Simulation summary

Compound, Case, Theory, Remark, Result
gas-phase reaction AlH2Me → AlH + CH4, -, r²SCAN-D4//PBE0-D3(BJ), not checked against measurements, reaction enthalpy at 298 K 130.0 kJ mol⁻¹
gas-phase reaction MoO2Br → MoOBr + O, -, ωB97M-V//PBE0-D3(BJ), not checked against measurements, reaction enthalpy at 298 K 588.7 kJ mol⁻¹
the gas-phase reaction Sn(OEt)4 + NH3 → Sn(NH2)(OEt)3 + EtOH, -, ωB97M-V//PBE0-D3(BJ), not checked against measurements, reaction enthalpy at 298 K 23.2 kJ mol⁻¹; Gibbs free energy of reaction at 298 K and 1 bar 12 kJ mol⁻¹; Gibbs free energy of reaction at 500 K and 1 bar 2 kJ mol⁻¹; Gibbs free energy of reaction at 700 K and 1 bar -9 kJ mol⁻¹
the gas-phase ligand exchange MoH2Cp2 + SiH2Cl2 → MoHCp2Cl + SiH3Cl, -, r²SCAN-D4//ωB97X-D3(BJ), not checked against measurements, enthalpy of reaction at 298 K 32.7 kJ mol⁻¹
gas-phase ligand exchange Ir(acac)(cod) + SiH2Cl2 → Ir(cod)Cl + SiH2ClOC(CH3)(CHC(CH3)(O)), "acac: acetylacetonate, cod: 1,5-cyclooctadiene", r²SCAN-D4//ωB97X-D3(BJ), not checked against measurements, enthalpy of reaction at 298 K 84.7 kJ mol⁻¹
gas-phase reaction Al(CH3CH(CH3)O)(CH3)2 + SiH3OSiOSiH3 → Al(Si(CH3)(OSiH3)2)(CH3CH(CH3)O)(CH3), "second reactant: a molecular model of a twofold Si, which is a silylene; surface modeled: silica", ωB97M-V//ωB97X-D3(BJ), "not checked against measurements; the new group bends back onto the metal, which a surface may not allow", enthalpy of reaction at 298 K -121.9 kJ mol⁻¹; Gibbs free energy of reaction at 100 °C and 1 bar -44.2 kJ mol⁻¹; Gibbs free energy of reaction at 200 °C and 1 bar -23.2 kJ mol⁻¹; Gibbs free energy of reaction at 300 °C and 1 bar -2.4 kJ mol⁻¹; Gibbs free energy of reaction at 400 °C and 1 bar 18.3 kJ mol⁻¹
gas-phase reaction Al(Me-amd)Cl2 → Al(CH3NC(CH3)NCH2)Cl2 + H, "Me-amd: N,N'-dimethylacetamidinate", r²SCAN+rVV10//PBE0-D3(BJ), not checked against measurements, reaction enthalpy at 298 K 347.6 kJ mol⁻¹
gas-phase reaction Si(NMe2)3(OiPr) → SiH(NMe2)3 + Me2CO, -, PBE0-D3(BJ), not checked against measurements, reaction enthalpy at 298 K 169.3 kJ mol⁻¹; ΔS of reaction at T = 298 K and p = 1 bar 194 J/(mol K)
the gas-phase oxidative addition Pt(PF3)3 + H2O → PtH(OH)(PF3)3, -, PBE0-D3(BJ)//ωB97X-D3(BJ), "the same calculation in ωB97M-V missed its lab check on transition metals' reaction enthalpies; a species has a lower, rearranged form", enthalpy of reaction at 298 K 97.4 kJ mol⁻¹
gas-phase reaction GaEtCl2 → GaHCl2 + C2H4, -, ωB97M-V//PBE0-D3(BJ), not checked against measurements, reaction enthalpy at 298 K 124.8 kJ mol⁻¹; Gibbs free energy of reaction at 298 K and 1 bar 82 kJ mol⁻¹; Gibbs free energy of reaction at 500 K and 1 bar 52 kJ mol⁻¹; Gibbs free energy of reaction at 700 K and 1 bar 21 kJ mol⁻¹
gas-phase reaction Al(C2H5)F2 → AlF2 + C2H5, -, rev-vdW-DF2//PBE0-D3(BJ), not checked against measurements, reaction enthalpy at 298 K 306.3 kJ mol⁻¹
the gas-phase ligand exchange MoF5 + Si2H6 → MoHF4 + SiH3SiH2F, -, PBE0-D3(BJ)//ωB97X-D3(BJ), not checked against measurements, enthalpy of reaction at 298 K -22.3 kJ mol⁻¹
gas-phase reaction Zn(OiPr)2 + NH3 → Zn(NH2)(OiPr) + iPrOH, -, PBE0-D3(BJ), not checked against measurements, reaction enthalpy at 298 K 17.9 kJ mol⁻¹; ΔS of reaction at T = 298 K and p = 1 bar 36 J/(mol K)
the gas-phase reaction NiCl2 + SiH4 → NiHCl + SiH3Cl, -, r²SCAN-D4//PBE0-D3(BJ), not checked against measurements; the program warned about an electronic state, reaction enthalpy at 298 K 72.9 kJ mol⁻¹
gas-phase reaction Rh(iPr-amd)3 + NH3 → Rh(NH2)(iPr-amd)2 + HiPr-amd, "iPr-amd: N,N'-diisopropylacetamidinato", ωB97M-V//PBE0-D3(BJ), not checked against measurements, reaction enthalpy at 298 K 148.3 kJ mol⁻¹; Gibbs free energy of reaction at 298 K and 1 bar 118 kJ mol⁻¹; Gibbs free energy of reaction at 500 K and 1 bar 98 kJ mol⁻¹; Gibbs free energy of reaction at 700 K and 1 bar 79 kJ mol⁻¹
"TiBr4 + SiH3N(CH3)2 → Ti(N(CH3)2)Br3 + SiH3Br (ligand exchange, gas phase)", -, ωB97M-V//ωB97X-D3(BJ), not checked against measurements, enthalpy of reaction at 298 K -14.9 kJ mol⁻¹; Gibbs free energy of reaction at 100 °C and 1 bar -17.6 kJ mol⁻¹; Gibbs free energy of reaction at 200 °C and 1 bar -18.2 kJ mol⁻¹; Gibbs free energy of reaction at 300 °C and 1 bar -18.9 kJ mol⁻¹; Gibbs free energy of reaction at 400 °C and 1 bar -19.5 kJ mol⁻¹
vapor-phase ligand metathesis of TiF4 with SiH2I2 giving TiF3I and SiH2FI, -, ωB97M-V//ωB97X-D3(BJ), not checked against measurements, enthalpy of reaction at 298 K -9.6 kJ mol⁻¹; Gibbs free energy of reaction at 100 °C and 1 bar -16.3 kJ mol⁻¹; Gibbs free energy of reaction at 200 °C and 1 bar -18.2 kJ mol⁻¹; Gibbs free energy of reaction at 300 °C and 1 bar -20.0 kJ mol⁻¹; Gibbs free energy of reaction at 400 °C and 1 bar -21.8 kJ mol⁻¹
gas-phase reaction Al(C2H5)2Cl → Al(C2H5)(CH2)Cl + CH3, -, r²SCAN-D4//PBE0-D3(BJ), not checked against measurements, reaction enthalpy at 298 K 312.3 kJ mol⁻¹
gas-phase reaction Si(OCH3)3(CH2CH2CH3) + Si(O)(OSiH3)3 → Si(OCH3)3(CH2CHCH3) + Si(OH)(OSiH3)3, "second reactant: a molecular model of a non-bridging oxygen, which is an Si-O radical; surface modeled: silica", PBE0-D3(BJ)//ωB97X-D3(BJ), not checked against measurements, enthalpy of reaction at 298 K -111.4 kJ mol⁻¹
the gas-phase reaction SiCl3I → SiCl3 + I, -, RPBE//PBE0-D3(BJ), -, reaction enthalpy at 298 K 252.8 kJ mol⁻¹
bimolecular gas-phase abstraction step SiCl3 + MoO2Br2 → SiBrCl3 + MoO2Br, -, PW6B95-D3(BJ)//ωB97X-D3(BJ), the same calculation in ωB97M-V missed its lab check on transition metals' reaction enthalpies, enthalpy of reaction at 298 K -28.0 kJ mol⁻¹
gas-phase oxidative addition Pt(CH3)2(cod) + HI → PtH(CH3)2(cod)I, "cod: 1,5-cyclooctadiene", ωB97M-V//ωB97X-D3(BJ), "this method missed its lab check on transition metals' reaction enthalpies; a species has a lower, rearranged form; the path may end in a higher isomer of the product", enthalpy of reaction at 298 K -39.8 kJ mol⁻¹; Gibbs free energy of reaction at 100 °C and 1 bar 16.7 kJ mol⁻¹; Gibbs free energy of reaction at 200 °C and 1 bar 32.3 kJ mol⁻¹; Gibbs free energy of reaction at 300 °C and 1 bar 48.0 kJ mol⁻¹; Gibbs free energy of reaction at 400 °C and 1 bar 63.7 kJ mol⁻¹
gas-phase reaction Nb(NMe2)5 + H2 → NbH(NMe2)4 + HNMe2, -, r²SCAN-D4//PBE0-D3(BJ), not checked against measurements, reaction enthalpy at 298 K 62.1 kJ mol⁻¹
gas-phase reaction TiCl3(NHiPr) → TiHCl3 + HN=CMe2, -, ωB97M(2)//PBE0-D3(BJ), not checked against measurements, reaction enthalpy at 298 K 221.2 kJ mol⁻¹
the gas-phase abstraction NbCl5 + SiCl3 → NbCl4 + SiCl4, -, r²SCAN-D4//ωB97X-D3(BJ), the same calculation in ωB97M-V missed its lab check on transition metals' reaction enthalpies, enthalpy of reaction at 298 K -137.3 kJ mol⁻¹
gas-phase reaction Al(N(CH3)2)2Br → Al(N(CH3)2)Br + N(CH3)2, -, r²SCAN-D4//PBE0-D3(BJ), not checked against measurements, reaction enthalpy at 298 K 343.8 kJ mol⁻¹
gas-phase reaction Ni(hfac)2 + H2O → Ni(OH)(hfac) + Hhfac, hfac: hexafluoroacetylacetonato, ωB97M-V//PBE0-D3(BJ), not checked against measurements; a ground state's spin is unsure, reaction enthalpy at 298 K 122.7 kJ mol⁻¹; Gibbs free energy of reaction at 298 K and 1 bar 105 kJ mol⁻¹; Gibbs free energy of reaction at 500 K and 1 bar 91 kJ mol⁻¹; Gibbs free energy of reaction at 700 K and 1 bar 78 kJ mol⁻¹
gas-phase reaction Pb(OtBu)2 → Pb(OH)(OtBu) + Me2C=CH2, -, r²SCAN-D4//PBE0-D3(BJ), not checked against measurements, reaction enthalpy at 298 K 60.5 kJ mol⁻¹
gas-phase reaction ZnH(NHtBu) → Zn + tBuNH2, -, ωB97M-V//PBE0-D3(BJ), not checked against measurements, reaction enthalpy at 298 K 1.5 kJ mol⁻¹; Gibbs free energy of reaction at 298 K and 1 bar -30 kJ mol⁻¹; Gibbs free energy of reaction at 500 K and 1 bar -53 kJ mol⁻¹; Gibbs free energy of reaction at 700 K and 1 bar -75 kJ mol⁻¹
the gas-phase reaction CH3CHCHC(CH3)O → CH3CHCHCO + CH3, -, r²SCAN+rVV10//PBE0-D3(BJ), -, reaction enthalpy at 298 K 315.2 kJ mol⁻¹
gas-phase reaction tmeda → 2 CH3N(CH2)CH3, tmeda: tetramethylethylenediamine, optB88-vdW//PBE0-D3(BJ), not checked against measurements, reaction enthalpy at 298 K 267.8 kJ mol⁻¹
the gas-phase reaction Ni(EtCp)2 + H2O → Ni(EtCp)(OH) + EtCpH, -, ωB97M-V//PBE0-D3(BJ), not checked against measurements, reaction enthalpy at 298 K 95.6 kJ mol⁻¹; Gibbs free energy of reaction at 298 K and 1 bar 81 kJ mol⁻¹; Gibbs free energy of reaction at 500 K and 1 bar 70 kJ mol⁻¹; Gibbs free energy of reaction at 700 K and 1 bar 59 kJ mol⁻¹